Calculated properties

Formula & Case & Theory & Remark & Result \\
\hline
anatase polymorph of TiO$_{2}$ with 1 O-site vacancy and substitution of 2 Ti by Sc per 12 formula units & lowest arrangement found, stress-free, space group P1, the ideal anatase cell's axes a ≤ b, single domain at 0 K and fixed strain & PBEsol & the same calculation in r2SCAN+rVV10 missed its lab check; the cell is polar, so this may be a frozen ferroelectric's response & average static dielectric constant 35.7; a-axis static dielectric constant 41.3; zero-frequency dielectric constant for E ∥ b 43.2; static dielectric constant along c 22.7 \\
tetragonal (P42/nmc) Hf0.75Zr0.25O2 with uncompensated vacancies on 1.56% of the O sites & stress-free, one quasi-random Hf24Zr8O63 cell & r2SCAN & the same calculation in r2SCAN+rVV10 missed its lab check; functionals disagree widely & direction-averaged clamped-strain static permittivity 96.6; lowest eigenvalue of the clamped static dielectric tensor 17.3; intermediate principal static dielectric constant at constant strain 134.5; largest principal static dielectric constant at fixed strain 137.9 \\
polar o-Hf$_{0.5}$Zr$_{0.5}$O$_{2}$ with 6.25% of the cations replaced by Be and 3.12% of the O sites left vacant as compensation & stress-free, one quasi-random Hf15Zr15Be2O62 cell & HSE06 & - & direction-averaged clamped-strain static permittivity 22.9; ε$_{aa}$(0) at fixed strain, a being the long axis 19.4; ε$_{22}$(0), electronic plus ionic, at fixed strain 23.7; static k value along the polar c axis at fixed strain 25.7 \\
rutile-type TiO$_{2}$ with 2 substitutional Al on the Ti sublattice and 1 vacancy on the O sublattice per 8-formula-unit cell & lowest arrangement found, (101) film at +2% biaxial strain, space group P1, the ideal rutile cell's axes, single domain at 0 K and fixed strain & PBEsol & the same calculation in r2SCAN+rVV10 missed its lab check; the cell is polar, so this may be a frozen ferroelectric's response; undoped rutile TiO2 comes out much too soft & average static dielectric constant 50.3; static dielectric constant perpendicular to the film 73.1; a-axis static dielectric constant 28.0; zero-frequency dielectric constant for E ∥ b 29.3; static dielectric constant along c 93.6 \\
monoclinic HfO$_{2}$ (P21/c) in which strontium takes 6.25% of the metal sites by successively filling neighboring metal planes normal to the polar phase's c axis and is compensated by vacancies at 3.12% of the oxygen positions & stress-free, Hf30Sr2O62 cell & r2SCAN+rVV10 & - & direction-averaged clamped-strain static permittivity 17.1; lowest eigenvalue of the clamped static dielectric tensor 14.7; intermediate principal static dielectric constant at constant strain 17.5; largest principal static dielectric constant at fixed strain 19.0 \\
P42/nmc tetragonal HfO$_{2}$, Y on 12.5% of cation sites, compensating O vacancies on 3.12% of O sites & clamped to the polar phase's (001) plane at 0% biaxial strain, in its own lowest orientation, one quasi-random Hf28Y4O62 cell & LDA & the same calculation in r2SCAN+rVV10 missed its lab check; the tetragonal cell is distorted, and is tetragonal only on average & direction-averaged clamped-strain static permittivity 26.8; static ε$_{zz}$ at fixed strain, z along the film normal and the fourfold axis normal to z 29.6; lowest eigenvalue of the clamped static dielectric tensor 22.6; intermediate principal static dielectric constant at constant strain 28.3; largest principal static dielectric constant at fixed strain 29.7 \\
monoclinic P21/c HfO$_{2}$ co-doped with Gd (3.12%) and Nb (3.12%) on the cation sublattice & stress-free, one quasi-random Hf30GdNbO64 cell & LDA & - & direction-averaged clamped-strain static permittivity 17.9; lowest eigenvalue of the clamped static dielectric tensor 14.5; intermediate principal static dielectric constant at constant strain 18.7; largest principal static dielectric constant at fixed strain 20.7 \\
tetragonal (P42/nmc) HfO2 with Al on 6.25% of the cation sites, compensating vacancies on 1.56% of the O sites and uncompensated vacancies on 1.56% of the O sites & stress-free, one quasi-random Hf30Al2O62 cell & HSE06 & the same calculation in r2SCAN+rVV10 missed its lab check; the tetragonal cell is distorted, and is tetragonal only on average; the cell is held, and may deform if free & direction-averaged clamped-strain static permittivity 27.7; lowest eigenvalue of the clamped static dielectric tensor 20.3; intermediate principal static dielectric constant at constant strain 29.6; largest principal static dielectric constant at fixed strain 33.1 \\
rutile modification of TiO$_{2}$ & (001) film strained 25% of the way to the lattice of RhO2, space group P42/mnm, the ideal rutile cell's axes a ≤ b, single domain at 0 K and fixed strain & PBEsol & the same calculation in r2SCAN+rVV10 missed its lab check; functionals disagree over twofold along one direction; undoped rutile TiO2 comes out much too soft & average static dielectric constant 482; static dielectric constant perpendicular to the film 820; a-axis static dielectric constant 313; zero-frequency dielectric constant for E ∥ b 313; static dielectric constant along c 820 \\
monoclinic (P21/c) Hf0.5Zr0.5O2 with Nd on 12.5% of the cation sites and compensating vacancies on 3.12% of the O sites & stress-free, one quasi-random Hf14Zr14Nd4O62 cell & HSE06 & - & direction-averaged clamped-strain static permittivity 18.7; lowest eigenvalue of the clamped static dielectric tensor 16.2; intermediate principal static dielectric constant at constant strain 19.1; largest principal static dielectric constant at fixed strain 20.7 \\
polar o-Hf$_{0.5}$Zr$_{0.5}$O$_{2}$ with 6.25% of the cations replaced by Dy and 1.56% of the O sites left vacant as compensation & stress-free, one quasi-random Hf15Zr15Dy2O63 cell & r2SCAN & - & direction-averaged clamped-strain static permittivity 23.7; ε$_{aa}$(0) at fixed strain, a being the long axis 20.4; ε$_{22}$(0), electronic plus ionic, at fixed strain 25.1; static k value along the polar c axis at fixed strain 25.5 \\
monoclinic (P21/c) ZrO2 with Dy on 6.25% of the cation sites and compensating vacancies on 1.56% of the O sites & stress-free, one quasi-random Zr30Dy2O63 cell & PBEsol & - & direction-averaged clamped-strain static permittivity 20.2; lowest eigenvalue of the clamped static dielectric tensor 17.1; intermediate principal static dielectric constant at constant strain 20.8; largest principal static dielectric constant at fixed strain 22.7 \\
polar o-Hf$_{0.5}$Zr$_{0.5}$O$_{2}$ with 6.25% of the cations replaced by Al and 1.56% of the O sites left vacant as compensation & (001) film at 0% biaxial strain, one quasi-random Hf15Zr15Al2O63 cell & r2SCAN+rVV10 & not checked against measurements & direction-averaged clamped-strain static permittivity 25.3; out-of-plane static dielectric constant at fixed strain 30.1; mean high-frequency relative permittivity 4.79; ε$_{aa}$(0) at fixed strain, a being the long axis 20.2; ε$_{22}$(0), electronic plus ionic, at fixed strain 25.6; static k value along the polar c axis at fixed strain 30.1 \\
tetragonal (P42/nmc) HfO2 with Sr on 3.12% of the cation sites and compensating vacancies on 1.56% of the O sites & clamped to the polar phase's (111) plane at -3% biaxial strain, in its own lowest orientation, one quasi-random Hf31SrO63 cell & r2SCAN & the same calculation in r2SCAN+rVV10 missed its lab check; the tetragonal cell is distorted, and is tetragonal only on average & direction-averaged clamped-strain static permittivity 23.1; static ε$_{zz}$ at fixed strain, z along the film normal and the fourfold axis at about 55° to z 19.6; lowest eigenvalue of the clamped static dielectric tensor 18.1; intermediate principal static dielectric constant at constant strain 21.1; largest principal static dielectric constant at fixed strain 30.0 \\
cerium-doped HfO$_{2}$ in the polar Pca2_1 phase, Ce on 12.5% of cation sites & (001) film at +2% biaxial strain, one quasi-random Hf28Ce4O64 cell & PBEsol & not checked against measurements & direction-averaged clamped-strain static permittivity 27.8; out-of-plane static dielectric constant at fixed strain 28.3; mean high-frequency relative permittivity 5.51; ε$_{aa}$(0) at fixed strain, a being the long axis 23.8; ε$_{22}$(0), electronic plus ionic, at fixed strain 31.4; static k value along the polar c axis at fixed strain 28.3 \\
Pca21-phase ZrO$_{2}$ doped with 6.25% La and 3.12% Ti (cation-site basis) and containing 1.56% compensating O vacancies (O-site basis) & stress-free, one quasi-random Zr29La2TiO63 cell & r2SCAN & - & direction-averaged clamped-strain static permittivity 28.4; ε$_{aa}$(0) at fixed strain, a being the long axis 23.5; ε$_{22}$(0), electronic plus ionic, at fixed strain 29.8; static k value along the polar c axis at fixed strain 32.0 \\
monoclinic (P21/c) ZrO2 with Ge on 12.5% of the cation sites, with the dopants clustered on neighbouring sites & stress-free, Zr28Ge4O64 cell & LDA & - & direction-averaged clamped-strain static permittivity 19.8; lowest eigenvalue of the clamped static dielectric tensor 16.8; intermediate principal static dielectric constant at constant strain 20.3; largest principal static dielectric constant at fixed strain 22.3 \\
Ti-site-substituted BaTiO$_{3}$ in the perovskite structure (6 Zr per 8 f.u.) & one quasi-random cell, stress-free, space group P4mm, pseudocubic axes a ≤ b ≤ c, single domain at 0 K and fixed strain & r2SCAN+rVV10 with PBEsol's Born charges and ε∞ & this method missed its lab check; the cell is polar, so this may be a frozen ferroelectric's response; its symmetry isn't settled & average static dielectric constant 85.8; a-axis static dielectric constant 108; zero-frequency dielectric constant for E ∥ b 108; static dielectric constant along c 40.7 \\
O-deficient, Er-doped monoclinic HfO$_{2}$ (P21/c), 6.25% of cation sites holding Er and 1.56% of O sites empty for charge neutrality & stress-free, one quasi-random Hf30Er2O63 cell & HSE06 & - & direction-averaged clamped-strain static permittivity 16.7; lowest eigenvalue of the clamped static dielectric tensor 14.4; intermediate principal static dielectric constant at constant strain 17.1; largest principal static dielectric constant at fixed strain 18.6 \\
O-deficient, Er-doped monoclinic ZrO$_{2}$ (P21/c), 6.25% of cation sites holding Er and 1.56% of O sites empty for charge neutrality & clamped to the polar phase's (001) plane at 0% biaxial strain, in its own lowest orientation, one quasi-random Zr30Er2O63 cell & PBEsol & not checked against measurements & direction-averaged clamped-strain static permittivity 20.1; static permittivity normal to the film at fixed strain, with its long axis along the film's normal and its twofold axis in the film's plane 17.0; mean high-frequency relative permittivity 5.23; lowest eigenvalue of the clamped static dielectric tensor 16.8; intermediate principal static dielectric constant at constant strain 21.3; largest principal static dielectric constant at fixed strain 22.2 \\
tetragonal P42/nmc ZrO$_{2}$ with Ge substituting 6.25% of the cations & clamped to the polar phase's (111) plane at -1% biaxial strain, in its own lowest orientation, one quasi-random Zr30Ge2O64 cell & r2SCAN & the same calculation in r2SCAN+rVV10 missed its lab check; functionals disagree widely & direction-averaged clamped-strain static permittivity 66.2; static ε$_{zz}$ at fixed strain, z along the film normal and the fourfold axis at about 55° to z 92.7; lowest eigenvalue of the clamped static dielectric tensor 18.7; intermediate principal static dielectric constant at constant strain 46.0; largest principal static dielectric constant at fixed strain 134.0 \\
tetragonal (P42/nmc) ZrO2 with N on 3.12% of the anion sites and compensating vacancies on 1.56% of the O sites & clamped to the polar phase's (111) plane at +2% biaxial strain, in its own lowest orientation, Zr32O61N2 cell & LDA & the same calculation in r2SCAN+rVV10 missed its lab check; the tetragonal cell is distorted, and is tetragonal only on average; functionals disagree widely & direction-averaged clamped-strain static permittivity 36.1; static ε$_{zz}$ at fixed strain, z along the film normal and the fourfold axis at about 55° to z 27.7; lowest eigenvalue of the clamped static dielectric tensor 21.7; intermediate principal static dielectric constant at constant strain 34.4; largest principal static dielectric constant at fixed strain 52.3 \\
SrTiO$_{3}$-based perovskite alloy with 1 Y on the Ti sublattice and 1 F on the O sublattice per 4 formula units & lowest arrangement found, stress-free, space group P1, pseudocubic axes a ≤ b ≤ c, single domain at 0 K and fixed strain & PBEsol & the same calculation in r2SCAN+rVV10 missed its lab check; the cell is polar, so this may be a frozen ferroelectric's response; omits the quantum motion that keeps real SrTiO3 non-polar & average static dielectric constant 48.5; a-axis static dielectric constant 82.2; zero-frequency dielectric constant for E ∥ b 35.0; static dielectric constant along c 28.3 \\
polar orthorhombic (Pca21) HfO2 with Pr on 12.5% of the cation sites and compensating vacancies on 3.12% of the O sites & stress-free, one quasi-random Hf28Pr4O62 cell & HSE06 & the polar phase is strongly distorted & direction-averaged clamped-strain static permittivity 24.3; ε$_{aa}$(0) at fixed strain, a being the long axis 20.3; ε$_{22}$(0), electronic plus ionic, at fixed strain 25.5; static k value along the polar c axis at fixed strain 27.2 \\